DFT results

beta-Ga2O3 (C2/m), (S_{O} + Va_{Ga}) complex, charge 0, spin 1/2, on the Ga site with 4 O at a mean 1.84 Å and the O site with 3 Ga at a mean 1.87 Å, about C1 symmetry, nucleus: O with 3 Ga at 1.92 to 1.98 Å, 2.4 Å from the atom with the most spin by DD-PBE0 on HSE06 geometries (remark: a lower, rearranged state exists) -> ¹⁷O Fermi contact term -117 MHz, ¹⁷O dipolar hyperfine coupling T (A∥ = a_iso + 2T) -33.9 MHz, Voronoi atomic spin population ρ 0.206 electrons
MgO (Fm-3m), F on O's site next to a vacancy of Mg, charge +1, spin 1, about Cs symmetry, nucleus: O with 6 Mg at 2.08 to 2.14 Å, 5.11 Å from the atom with the most spin, mean of 2 alike by DD-PBE0 on HSE06 geometries (remark: HSE06, which gave the structure, may spread the hole too far) -> ¹⁷O Fermi contact term -1.29 MHz, ¹⁷O dipolar hyperfine coupling T (A∥ = a_iso + 2T) -2.33 MHz, ¹⁷O quadrupole coupling constant -0.69 MHz, Voronoi atomic spin population ρ 0.025 electrons
cubic Y2O3 (Ia-3), Hf on Y's site next to Hf on Y's site, charge -1, spin 1/2, on the Y site with 6 O at a mean 2.28 Å and the Y site with 6 O at a mean 2.28 Å, about C1 symmetry, nucleus: O with 4 Y at 2.23 to 2.27 Å, 4.42 Å from the atom with the most spin by HSE -> ¹⁷O Fermi contact term -13.6 MHz, ¹⁷O dipolar hyperfine coupling T (A∥ = a_iso + 2T) -3.23 MHz, ¹⁷O quadrupole coupling constant -0.91 MHz, EFG asymmetry parameter η 0.70, Voronoi atomic spin population ρ 0.062 electrons, s-orbital spin population in the atom's PAW sphere 0.002 electrons
α-Al2O3 (R-3c), Re_{Al}, charge -1, spin 1/2, about C1 symmetry, nucleus: O with 3 Al at 1.81 to 2.01 Å and 1 Re at 2.08 Å, 2.08 Å from the atom with the most spin by HSE -> ¹⁷O Fermi contact term -6.66 MHz, ¹⁷O dipolar hyperfine coupling T (A∥ = a_iso + 2T) -6.33 MHz, ¹⁷O quadrupole coupling constant 2.16 MHz, EFG asymmetry parameter η 0.75, Voronoi atomic spin population ρ 0.048 electrons, s-orbital spin population in the atom's PAW sphere 0.001 electrons